Formula	Space group	System	Functional	Remark	Result
tetragonal MgScZr2C	P4/mmm	-	r²SCAN	-	length of lattice vector a 4.607 Å; length of lattice vector c 4.574 Å
orthorhombic Ag2SeO4	Fddd	Li-on-Ag substitution, 1 out of 8	r²SCAN	-	length of lattice vector a 5.800 Å; length of lattice vector b 11.00 Å; length of lattice vector c 12.62 Å; mean dopant-site bond length (CN = 6) 2.400 Å; ΔV/V (per-atom volumes) -2.490 %
tetragonal RuPdGa2(110)	P4/mmm	film 8.6 angstroms in thickness	HSEsol	doubtful: it includes the strain energy of another functional's geometry	surface formation energy 1.7 J/m^2
Hf2PtS3Se3	-	Bi-on-Se substitution (site 1 of 3) in a sheet, 1 out of 9	r²SCAN	doubtful	cell spin magnetic moment 0.333 Bohr magnetons; maximum atom-resolved spin moment 0.099 Bohr magnetons
monoclinic Ti3GaAl2	C2/m	-	SevenNet-0 (machine-learned potential)	-	compression modulus 116 GPa
orthorhombic Si3C2Ge(110)	Pmn21	film 8.9 angstroms in thickness	r²SCAN	-	mean nearest-neighbour distance 1.944 Å; distance between the top and bottom atomic planes of the slab 8.000 Å; minimum interatomic distance 1.769 Å
Ir5InAl4	P4/mmm	(101) surface, 8.8 Å film	r²SCAN	-	mean nearest-neighbour distance 2.501 Å; distance between the top and bottom atomic planes of the slab 8.266 Å; minimum interatomic distance 2.436 Å
orthorhombic FeCo5Al6(010)	Cmmm	film 6.0 angstroms in thickness	HSE	-	net magnetic moment μ 0.7 μB/atom
tetragonal RhPt(001)	P4/nmm	film 7.7 angstroms in thickness	HSE	-	electron work function 5.5 eV
cubic NbNi3Se4	P-43m	Cu-on-Ni substitution, 1 out of 12	HSE	-	calculated largest energy gap near the Fermi level 1.392 eV; calculated HOMO-LUMO gap 1.392 eV; cell spin magnetic moment 11 Bohr magnetons; maximum atom-resolved spin moment 0.975 Bohr magnetons
A15 Nb3Ge	-	As-on-Nb substitution, 1 out of 24	GGA-PBEsol	-	substitution energy E_sub -0.3 eV
trigonal Mg2ZnSb2	P3m1	neutral Zn monovacancy, 45-atom supercell, elemental reference states	r²SCAN+D3(BJ)+SOC	doubtful: it includes the strain energy of another functional's geometry	defect formation enthalpy ΔHf 0.8 eV
hexagonal SrPdP	P63/mmc	-	PET-MAD-S 1.6 (machine-learned potential)	-	heat of formation -1.1 eV atom⁻¹
wurtzite-stannite Cu2ZnGeS4	Pmn21	Pb-on-Cu substitution, 1 out of 8	r²SCAN	-	substitution energy E_sub 2.0 eV
rhombohedral BaSrTe2	R3m	-	HSE	-	calculated band gap 2.4 eV
Y4RuNi3	P4/mmm	(110) surface, 11.8 Å film	PET-OMat-S (machine-learned potential)	-	surface formation energy 1.1 J/m^2